We ran r2SCAN+rVV10 on Ce$_2$AsTe$_3$ (space group P$\bar{4}$m2) and found that its net magnetic moment μ is 0.0 μB/atom.

When Cu$_2$KFr$_2$Cl$_6$ (space group C2/m) is calculated with r2SCAN+rVV10, the net magnetic moment μ is 0.1 μB/atom.

When PuZnRa$_2$O$_6$ (space group Fm$\bar{3}$m) is calculated with DFT (r2SCAN), the net magnetic moment μ is 0.0 μB/atom.

We ran DFT (r2SCAN) on ZnCoMg$_4$ (space group I4/mcm) and found that its net magnetic moment μ is 0.0 μB/atom.